{"formula": "Zr3NiAu2Zn3", "sg": "P-62m", "xc": "r²SCAN", "NN Ni–Zn separation [angstrom]": 2.51, "NN Au–Zn separation [angstrom]": 2.72, "NN Zr–Ni separation [angstrom]": 2.72}
{"formula": "trigonal PmGd2N3", "sg": "P-3m1", "xc": "r²SCAN", "NN Gd–N separation [angstrom]": 2.50, "NN Pm–N separation [angstrom]": 2.53}
{"formula": "orthorhombic Sr2EuCu2GaO7", "sg": "Ima2", "xc": "r²SCAN", "NN Ga–O separation [angstrom]": 1.83, "NN Cu–O separation [angstrom]": 1.93, "NN Eu–O separation [angstrom]": 2.42, "NN Sr–O separation [angstrom]": 2.46}
{"formula": "tetragonal W8Mo", "sg": "I4/mmm", "xc": "r²SCAN", "NN W–Mo separation [angstrom]": 2.74, "W–W nearest-neighbor distance [angstrom]": 2.74}
{"formula": "hexagonal Ta2Fe3Co", "sg": "P63/mmc", "xc": "r²SCAN", "Fe–Fe nearest-neighbor distance [angstrom]": 2.39, "NN Fe–Co separation [angstrom]": 2.43, "NN Ta–Fe separation [angstrom]": 2.77}
{"formula": "tetragonal FeNi2Cu", "sg": "P4/mmm", "xc": "r²SCAN", "NN Fe–Ni separation [angstrom]": 2.48, "NN Ni–Cu separation [angstrom]": 2.50}
{"formula": "HfTiS4", "sg": "C2/m", "xc": "r2SCAN+rVV10", "NN Ti–S separation [angstrom]": 2.44, "NN Hf–S separation [angstrom]": 2.52}
{"formula": "monoclinic Y2Zr4Al3N3", "sg": "C2/c", "xc": "r²SCAN", "NN Zr–N separation [angstrom]": 2.23, "NN Y–N separation [angstrom]": 2.45, "Al–Al nearest-neighbor distance [angstrom]": 2.88}
{"formula": "orthorhombic YFeGe2", "sg": "Pnma", "xc": "r²SCAN", "NN Fe–Ge separation [angstrom]": 2.39, "NN Y–Ge separation [angstrom]": 2.97}
{"formula": "orthorhombic LiCdNbO4", "sg": "Cmcm", "xc": "r²SCAN", "NN Nb–O separation [angstrom]": 1.84, "NN Li–O separation [angstrom]": 1.92, "NN Cd–O separation [angstrom]": 2.27}
{"formula": "NaLi3(NO3)4", "sg": "R32", "xc": "r²SCAN", "NN N–O separation [angstrom]": 1.25, "NN Li–O separation [angstrom]": 2.05, "NN Na–O separation [angstrom]": 2.41}
{"formula": "hexagonal Zr3Ir2Zn3", "sg": "P-62m", "xc": "r²SCAN", "NN Zr–Ir separation [angstrom]": 2.71, "Zn–Zn nearest-neighbor distance [angstrom]": 2.74}
{"formula": "tetragonal Rb3(AsF6)F", "sg": "P4/mbm", "xc": "r²SCAN", "NN As–F separation [angstrom]": 1.89, "NN Rb–F separation [angstrom]": 2.77}
{"formula": "monoclinic CsAgHfTe2Se", "sg": "P21/m", "xc": "r2SCAN+rVV10", "NN Hf–Se separation [angstrom]": 2.71, "NN Ag–Te separation [angstrom]": 2.77, "NN Cs–Se separation [angstrom]": 3.61}
{"formula": "Rb3Ac2US6", "sg": "C2/m", "xc": "r2SCAN+rVV10", "NN U–S separation [angstrom]": 2.88, "NN Ac–S separation [angstrom]": 3.00, "NN Rb–S separation [angstrom]": 3.34}
{"formula": "triclinic C14H22CoN4O12", "sg": "P-1", "xc": "r2SCAN+rVV10", "NN H–O separation [angstrom]": 0.97, "NN N–H separation [angstrom]": 1.04, "NN H–C separation [angstrom]": 1.09, "NN C–O separation [angstrom]": 1.24, "NN N–C separation [angstrom]": 1.33, "NN Co–O separation [angstrom]": 2.02}
{"formula": "Fe2NbV3(PO4)6", "sg": "P1", "xc": "r2SCAN+U", "NN P–O separation [angstrom]": 1.49, "NN Nb–O separation [angstrom]": 1.91, "NN V–O separation [angstrom]": 1.92, "NN Fe–O separation [angstrom]": 2.09}
{"formula": "low-temperature orthorhombic ammonia borane (NH3BH3)", "xc": "r2SCAN+rVV10", "NN N–H separation [angstrom]": 1.02, "NN H–B separation [angstrom]": 1.22}
{"formula": "trigonal RbPmMgBr6", "sg": "P-31c", "xc": "r2SCAN+rVV10", "NN Mg–Br separation [angstrom]": 2.69, "NN Pm–Br separation [angstrom]": 2.87, "NN Rb–Br separation [angstrom]": 3.37}
{"formula": "BaPdCuIn", "sg": "R3m", "xc": "r²SCAN", "NN Pd–In separation [angstrom]": 2.69, "NN Cu–In separation [angstrom]": 2.70, "NN Ba–Cu separation [angstrom]": 3.13}
{"formula": "epsilon-VO(PO4)", "sg": "Cc", "xc": "r²SCAN", "NN P–O separation [angstrom]": 1.52, "NN V–O separation [angstrom]": 1.57}
{"formula": "tetragonal BaRh2B2N", "sg": "I4/mmm", "xc": "r²SCAN", "NN B–N separation [angstrom]": 1.43, "NN Rh–B separation [angstrom]": 2.27, "NN Ba–N separation [angstrom]": 2.80}
{"formula": "Zr2AuZn3", "sg": "Fmmm", "xc": "r²SCAN", "Zn–Zn nearest-neighbor distance [angstrom]": 2.49, "NN Au–Zn separation [angstrom]": 2.60, "NN Zr–Zn separation [angstrom]": 2.95, "NN Zr–Au separation [angstrom]": 2.97}
{"formula": "cubic TaCoRhGa", "sg": "F-43m", "xc": "r²SCAN", "NN Co–Ga separation [angstrom]": 2.64, "NN Ta–Rh separation [angstrom]": 2.64}
{"formula": "Rh2HfAl", "sg": "Fm-3m", "xc": "r²SCAN", "NN Rh–Al separation [angstrom]": 2.71, "NN Rh–Hf separation [angstrom]": 2.71}
{"formula": "orthorhombic WMnB", "sg": "Pnma", "xc": "r²SCAN", "NN Mn–B separation [angstrom]": 2.14, "NN W–B separation [angstrom]": 2.35}
{"formula": "orthorhombic La2NiRhSi4", "sg": "Amm2", "xc": "r²SCAN", "NN Ni–Si separation [angstrom]": 2.36, "NN Rh–Si separation [angstrom]": 2.36, "Si–Si nearest-neighbor distance [angstrom]": 2.42, "NN La–Si separation [angstrom]": 3.16}
{"formula": "orthorhombic La4Ni3Ge12", "sg": "Pmm2", "xc": "r²SCAN", "NN Ni–Ge separation [angstrom]": 2.36, "Ge–Ge nearest-neighbor distance [angstrom]": 2.46, "NN La–Ge separation [angstrom]": 3.13}
{"formula": "orthorhombic La6Pt4Bi", "sg": "Cmcm", "xc": "r²SCAN", "NN La–Pt separation [angstrom]": 2.86, "NN La–Bi separation [angstrom]": 3.33}
{"formula": "hexagonal YCu3Au2", "sg": "P6/mmm", "xc": "r²SCAN", "Cu–Cu nearest-neighbor distance [angstrom]": 2.59, "NN Cu–Au separation [angstrom]": 2.63, "NN Y–Au separation [angstrom]": 3.00}
{"formula": "monoclinic Bi3WO7", "sg": "C2", "xc": "r2SCAN+U", "NN W–O separation [angstrom]": 1.81, "NN Bi–O separation [angstrom]": 2.18}
{"formula": "tetragonal ZrP2S6", "sg": "P42/m", "xc": "r²SCAN", "NN P–S separation [angstrom]": 2.01, "NN Zr–S separation [angstrom]": 2.61}